{"formula": "SiH₃OC(CH₃)(CHC(CH₃)(O)) adsorbed on the Mo (111) facet", "xc": "detailed balance with unit sticking on r²SCAN+rVV10//rev-vdW-DF2", "remark": "the same calculation in rev-vdW-DF2 missed its lab check on binding energies; a lower, chelated state may have been missed", "log10 k_des(200 °C) in s⁻¹": -25.9, "log10 k_des(300 °C) in s⁻¹": -18.0, "log10 k_des(400 °C) in s⁻¹": -12.5}
{"formula": "CH₃OH/δ-Ni₂Si(100) (Ni-terminated, axes b < a < c)", "xc": "detailed balance with unit sticking on r²SCAN+rVV10//rev-vdW-DF2", "remark": "the same calculation in rev-vdW-DF2 missed its lab check on binding energies", "log10 k_des(200 °C) in s⁻¹": 6.2, "log10 k_des(300 °C) in s⁻¹": 7.8, "log10 k_des(400 °C) in s⁻¹": 9.0}
{"formula": "CH3NCH2 adsorbed on Rh(111)", "xc": "detailed balance with unit sticking on optB88-vdW//rev-vdW-DF2", "remark": "the same calculation in rev-vdW-DF2 missed its lab check on binding energies", "log10 k_des(200 °C) in s⁻¹": 0.3, "log10 k_des(300 °C) in s⁻¹": 3.3, "log10 k_des(400 °C) in s⁻¹": 5.5}
{"formula": "CH₃CH(CH₃)CH(CH₃)CH₃(ads) on Ru(0001)", "xc": "detailed balance with unit sticking on r²SCAN+rVV10//rev-vdW-DF2", "remark": "the same calculation in rev-vdW-DF2 missed its lab check on binding energies", "log10 k_des(200 °C) in s⁻¹": 6.5, "log10 k_des(300 °C) in s⁻¹": 8.1, "log10 k_des(400 °C) in s⁻¹": 9.2}
{"formula": "AlH(CH₃)Cl* on Al-terminated Al₃Ta(110)", "xc": "detailed balance with unit sticking on RPBE//rev-vdW-DF2", "remark": "the same calculation in rev-vdW-DF2 missed its lab check on binding energies", "log10 k_des(200 °C) in s⁻¹": 4.2, "log10 k_des(300 °C) in s⁻¹": 6.5, "log10 k_des(400 °C) in s⁻¹": 8.1}
{"formula": "CH₃NCH₂* on Al-terminated RuAl(100)", "xc": "detailed balance with unit sticking on RPBE//rev-vdW-DF2", "remark": "the same calculation in rev-vdW-DF2 missed its lab check on binding energies", "log10 k_des(200 °C) in s⁻¹": 8.7, "log10 k_des(300 °C) in s⁻¹": 10.2, "log10 k_des(400 °C) in s⁻¹": 11.3}
{"formula": "CH₃ adsorbed on the Al/Ni termination of NiAl(110)", "xc": "detailed balance with unit sticking on rev-vdW-DF2", "remark": "this method missed its lab check on binding energies", "log10 k_des(200 °C) in s⁻¹": -0.5, "log10 k_des(300 °C) in s⁻¹": 2.4, "log10 k_des(400 °C) in s⁻¹": 4.4}
{"formula": "atomic bromine adsorbed on tungsten (110)", "xc": "detailed balance with unit sticking on rev-vdW-DF2", "remark": "this method missed its lab check on binding energies", "log10 k_des(200 °C) in s⁻¹": -26.8, "log10 k_des(300 °C) in s⁻¹": -19.7, "log10 k_des(400 °C) in s⁻¹": -14.6}
{"formula": "TiI3 adsorbed on Al-terminated Al3Ti(110)", "xc": "detailed balance with unit sticking on rev-vdW-DF2", "remark": "this method missed its lab check on binding energies", "log10 k_des(200 °C) in s⁻¹": -13.7, "log10 k_des(300 °C) in s⁻¹": -8.3, "log10 k_des(400 °C) in s⁻¹": -4.5}
{"formula": "NO on CsCl-type RuSi(110) terminated by both Ru and Si", "xc": "detailed balance with unit sticking on RPBE//rev-vdW-DF2", "remark": "the same calculation in rev-vdW-DF2 missed its lab check on binding energies", "log10 k_des(200 °C) in s⁻¹": 0.1, "log10 k_des(300 °C) in s⁻¹": 2.9, "log10 k_des(400 °C) in s⁻¹": 4.8}
{"formula": "CH₂CHCHCH₂ adsorbed on the Si-terminated (112) surface of tetragonal MoSi₂", "xc": "detailed balance with unit sticking on RPBE//rev-vdW-DF2", "remark": "the same calculation in rev-vdW-DF2 missed its lab check on binding energies", "log10 k_des(200 °C) in s⁻¹": 3.8, "log10 k_des(300 °C) in s⁻¹": 6.3, "log10 k_des(400 °C) in s⁻¹": 8.1}
{"formula": "Ta(CH₃)₃Cl₂* on Si-terminated TaSi₂(101̄2)", "xc": "detailed balance with unit sticking on rev-vdW-DF2", "remark": "this method missed its lab check on binding energies", "log10 k_des(200 °C) in s⁻¹": 9.2, "log10 k_des(300 °C) in s⁻¹": 11.3, "log10 k_des(400 °C) in s⁻¹": 12.8}
{"formula": "HF adsorbed on the silicon-terminated (021) face of the C49 polymorph of TiSi₂ (a axis shortest, b axis longest)", "xc": "detailed balance with unit sticking on r²SCAN+rVV10//rev-vdW-DF2", "remark": "the same calculation in rev-vdW-DF2 missed its lab check on binding energies", "log10 k_des(200 °C) in s⁻¹": 11.5, "log10 k_des(300 °C) in s⁻¹": 11.9, "log10 k_des(400 °C) in s⁻¹": 12.1}
{"formula": "SiH3N(CH3)2 adsorbed on Si-terminated CoSi2(111)", "xc": "detailed balance with unit sticking on rev-vdW-DF2", "remark": "this method missed its lab check on binding energies", "log10 k_des(200 °C) in s⁻¹": 8.4, "log10 k_des(300 °C) in s⁻¹": 10.0, "log10 k_des(400 °C) in s⁻¹": 11.1}
{"formula": "CH₃N(CH₃)CH₂CHNCH₃ adsorbed on the Ni/Si termination of NiSi(111)", "xc": "detailed balance with unit sticking on rev-vdW-DF2", "remark": "this method missed its lab check on binding energies", "log10 k_des(200 °C) in s⁻¹": -8.3, "log10 k_des(300 °C) in s⁻¹": -3.4, "log10 k_des(400 °C) in s⁻¹": 0.1}
{"formula": "CO adsorbed on the Si-terminated (112) surface of tetragonal WSi₂", "xc": "detailed balance with unit sticking on r²SCAN+rVV10//rev-vdW-DF2", "remark": "the same calculation in rev-vdW-DF2 missed its lab check on binding energies", "log10 k_des(200 °C) in s⁻¹": 7.9, "log10 k_des(300 °C) in s⁻¹": 9.3, "log10 k_des(400 °C) in s⁻¹": 10.2}
{"formula": "CoI₂ adsorbed on the Co/Si termination of CoSi(100)", "xc": "detailed balance with unit sticking on rev-vdW-DF2", "remark": "this method missed its lab check on binding energies", "log10 k_des(200 °C) in s⁻¹": -29.0, "log10 k_des(300 °C) in s⁻¹": -20.9, "log10 k_des(400 °C) in s⁻¹": -15.1}
{"formula": "CO/θ-CuAl₂(001) (Al-terminated)", "xc": "detailed balance with unit sticking on rev-vdW-DF2", "remark": "this method missed its lab check on binding energies", "log10 k_des(200 °C) in s⁻¹": 8.5, "log10 k_des(300 °C) in s⁻¹": 9.9, "log10 k_des(400 °C) in s⁻¹": 10.9}
{"formula": "SiCl₃CH₃* on Si-terminated NiSi₂(111)", "xc": "detailed balance with unit sticking on rev-vdW-DF2", "remark": "this method missed its lab check on binding energies", "log10 k_des(200 °C) in s⁻¹": 12.3, "log10 k_des(300 °C) in s⁻¹": 12.9, "log10 k_des(400 °C) in s⁻¹": 13.2}
{"formula": "Al(CH3CH(CH2)CH3)2(iPr-amd) adsorbed on Al/Co-terminated CoAl(110)", "case": "iPr-amd: N,N'-diisopropylacetamidinate", "xc": "detailed balance with unit sticking on optB88-vdW//rev-vdW-DF2", "remark": "the same calculation in rev-vdW-DF2 missed its lab check on binding energies", "log10 k_des(200 °C) in s⁻¹": 6.5, "log10 k_des(300 °C) in s⁻¹": 9.2, "log10 k_des(400 °C) in s⁻¹": 11.1}
{"formula": "CH₃C(CH₃)O adsorbed on the Si/Ti termination of Ti₅Si₃(0001)", "xc": "detailed balance with unit sticking on optB88-vdW//rev-vdW-DF2", "remark": "the same calculation in rev-vdW-DF2 missed its lab check on binding energies; the program warned about an electronic state", "log10 k_des(200 °C) in s⁻¹": -10.6, "log10 k_des(300 °C) in s⁻¹": -5.6, "log10 k_des(400 °C) in s⁻¹": -2.1}